Cd$_{2}$Ag$_{3}$Sr in P6/mmm, no. 191 by DFT (r2SCAN) → Im ε$_{inter}$ at ħω = 3 eV 4.0, Im ε$_{inter}$ at ħω = 5 eV 3.9
HfCuNaSe$_{3}$ in Pnma, no. 62 by DFT (r2SCAN) → K/G 2.10, longitudinal speed of sound 3.19 km/s, transverse wave speed c$_{T}$ 1.72 km/s, average acoustic velocity 1.92 km/s, Debye temperature 203 K, minimal lattice thermal conductivity (k$_{min}$) 0.47 W/(m K)
CuLaSrO$_{4}$ in I4mm, no. 107 by DFT (r2SCAN) → Neel temperature 424 K, magnetic ordering temperature in the mean-field approximation 842 K, Curie–Weiss temperature -657 K, bandwidth of the spin-wave dispersion 423 meV, max. magnon speed 170 km/s
AlGaCo$_{2}$Fe$_{2}$V$_{2}$ in P-4m2, no. 115 by DFT (r2SCAN) → G-modulus 117 GPa, Young's modulus (Y) 290 GPa, Poisson's coefficient ν 0.23, D$_{calc}$ 7.52 g/cm3, bulk modulus under hydrostatic loading 182 GPa, universal elastic anisotropy index 0.27
ordered Zn$_{2}$In$_{0.5}$Ga$_{0.5}$ in F-43m, no. 216 by DFT (r2SCAN) → ΔE$_{f}$ 0.12 eV atom⁻¹
C$_{6}$H$_{12}$CaMnO$_{12}$ in C2/c, no. 15 by r2SCAN+U+rVV10 → conduction-band effective mass 1.70 m_0
Y$_{6}$As$_{2}$Te$_{3}$S in C2/m, no. 12 by hybrid DFT (HSE06) → theoretical band-gap energy 0.00 eV
InRh$_{2}$Sc$_{3}$ in P4/mmm, no. 123 by DFT (r2SCAN) → stiffness matrix element C$_{11}$ 207 GPa, stiffness matrix element C$_{12}$ 49.9 GPa, stiffness matrix element C$_{13}$ 83.9 GPa, stiffness matrix element C$_{33}$ 119 GPa, stiffness matrix element C$_{44}$ 54.6 GPa, stiffness matrix element C$_{66}$ 44.0 GPa
EuCuSe$_{2}$O$_{6}$ in C2/c, no. 15 by DFT (r2SCAN) → saturation magnetization 0.47 T, DOS spin polarization at E$_{F}$ 100 %
TlLiTe$_{2}$ in I-42d, no. 122 by hybrid DFT (HSE06) → theoretical smallest direct gap 1.43 eV, theoretical band gap including spin-orbit coupling 1.11 eV, theoretical E$_{g}$^dir (with SOC) 1.11 eV
LiBaNpF8 in I-4 by r2SCAN shifted to the HSE06 gap → static refractive index n(0) 1.56, electronic dielectric constant 2.42, refractive index n (λ = 589 nm) 1.58, optical birefringence (λ → ∞) 0.052, Δn at 589 nm 0.058, Abbe's number 38
Tc$_{2}$CaBa$_{3}$N$_{6}$ in P-3m1, no. 164 by DFT (r2SCAN) → calcium electric field gradient (V$_{zz}$) -2.48 ×10²¹ V/m², quadrupole asymmetry parameter for calcium 0.00, magnitude of the Ca quadrupole coupling constant 2.45 MHz, highest pure quadrupole resonance frequency of calcium 0.525 MHz, technetium electric field gradient (V$_{zz}$) 16.9 ×10²¹ V/m², quadrupole asymmetry parameter for technetium 0.00
AgRb$_{4}$I$_{2}$Br in P2/m, no. 10 by hybrid DFT (HSE06) → theoretical band-gap energy 2.54 eV
kieserite-type CoSeO4·H2O by r2SCAN+U → conduction-band effective mass along a 0.50 m_0, electron mass parallel to the b-axis 0.55 m_0, m$_{e}$* (⊥ ab) 0.60 m_0
ZnCuCa in Pnma, no. 62 by DFT (r2SCAN) → G-modulus 20.1 GPa, Young's modulus (Y) 53.8 GPa, Poisson's coefficient ν 0.34, D$_{calc}$ 4.83 g/cm3, bulk modulus under hydrostatic loading 56.2 GPa, universal elastic anisotropy index 0.97
EuSbF$_{8}$ in P2$_{1}$/m, no. 11 by DFT (r2SCAN) → magnetic moment per atom 0.60 μB/atom
TiMnLiF$_{6}$ in P321, no. 150 by r2SCAN+U → V/N 11.6 Å³ per atom
Co$_{4}$La$_{5}$ in C2/m, no. 12 by DFT (r2SCAN) → G-modulus 16.5 GPa, Young's modulus (Y) 41.9 GPa, Poisson's coefficient ν 0.27, D$_{calc}$ 6.73 g/cm3, bulk modulus under hydrostatic loading 29.8 GPa, universal elastic anisotropy index 0.47
Y3Mg2Ru in Cmmm by DFT (r2SCAN) → V/N 24.9 Å³ per atom
In$_{2}$PdCa$_{8}$ in C2/m, no. 12 by DFT (r2SCAN) → ⟨q$_{Bader}$⟩(Ca) 1.18 e, ⟨q$_{Bader}$⟩(Pd) -3.42 e, ⟨q$_{Bader}$⟩(In) -3.03 e
RuNdBa$_{2}$O$_{6}$ in Fm-3m, no. 225 by DFT (r2SCAN) → D$_{calc}$ 6.62 g/cm3
NbSc$_{6}$O$_{12}$ in R-3, no. 148 by DFT (r2SCAN) → density of electronic states at ε$_{F}$ 0.43 per eV per atom
BiAcO$_{4}$ in P2$_{1}$/c, no. 14 by DFT (r2SCAN) → number of electrons in occupied 6s states per Bi atom 1.0, mean energy of the filled bismuth 6s states measured from the valence band edge -8.43 eV, number of electrons in occupied 6p states per Bi atom 1.1, mean energy of the filled bismuth 6p states measured from the valence band edge -3.63 eV, number of electrons in occupied 6d states per Ac atom 1.0, mean energy of the filled actinium 6d states measured from the valence band edge -1.98 eV
olivine-type ZnLu$_{2}$S$_{4}$ by DFT (r2SCAN) → energy offset between the first and second valence bands 0.00 eV